## Co<sub>3</sub>Sn<sub>2</sub>Se<sub>2</sub> (R-3m), point defect Pb<sub>Sn</sub> (8-fold site), substituted fraction x = 1/8
r2SCAN results
electronic density of states near the Fermi level (within about 0.4 eV): 0.483 states/eV per atom
spin polarization P close to the Fermi level: -33.51 %
total spin moment m<sub>s</sub> of the cell: 14.2 μB
maximum site-projected spin moment: 1.268 μB

## famatinite Cu3SbS4 (I-42m), Cr substituting for Sb, 1 in 4
BEEF-vdW results
electronic density of states near the Fermi level (within about 0.4 eV): 0.421 states/eV per atom
spin polarization P close to the Fermi level: 12.54 %
total spin moment m<sub>s</sub> of the cell: 1.362 μB
maximum site-projected spin moment: 1.998 μB

## PdNi<sub>2</sub>Si<sub>4</sub> (R-3m), point defect Al<sub>Si</sub> (9-fold site), substituted fraction x = 1/16
r2SCAN+SOC results
electronic density of states near the Fermi level (within about 0.4 eV): 0.266 states/eV per atom

## Co<sub>2</sub>HfSi<sub>2</sub> (I4/mmm)
optPBE-vdW results
electronic density of states near the Fermi level (within about 0.4 eV): 0.553 states/eV per atom

## LuPd2Si2 (I4/mmm), Au substituting for Pd, 1 in 10
HISS results
electronic density of states near the Fermi level (within about 0.4 eV): 0.328 states/eV per atom

## MgZrPd (P31m), point defect Pd<sub>Mg</sub><sup>0</sup>, cell size N<sub>atoms</sub> = 27
HSE06 results
electronic density of states near the Fermi level (within about 0.4 eV): 0.641 states/eV per atom

## Y<sub>2</sub>RuCoSi<sub>2</sub> (P-4m2), point defect H<sub>i</sub><sup>0</sup>, cell size N<sub>atoms</sub> = 24
MVS results
electronic density of states near the Fermi level (within about 0.4 eV): 0.521 states/eV per atom

## WPd3Cu2 (P4/mmm)
HSE06 results
electronic density of states near the Fermi level (within about 0.4 eV): 0.417 states/eV per atom

## La<sub>3</sub>Pt<sub>4</sub> (R-3), point defect Pd<sub>Pt</sub> (site 2 of 3), substituted fraction x = 1/16
PBEsol results
electronic density of states near the Fermi level (within about 0.4 eV): 0.495 states/eV per atom

## SrAg4Zn (P-6m2), Pd substituting for Ag (8-fold site), 1 in 24
r2SCAN results
electronic density of states near the Fermi level (within about 0.4 eV): 0.389 states/eV per atom

## Fe10O11 (P-1), Co substituting for Fe (site 3 of 5), 1 in 20
PBEsol results
remark: not the ground state
electronic density of states near the Fermi level (within about 0.4 eV): 0.732 states/eV per atom
spin polarization P close to the Fermi level: -59.78 %
total spin moment m<sub>s</sub> of the cell: 82.79 μB
maximum site-projected spin moment: 3.647 μB

## ZrRu6P4 (P-6m2)
r2SCAN+SOC results
electronic density of states near the Fermi level (within about 0.4 eV): 0.358 states/eV per atom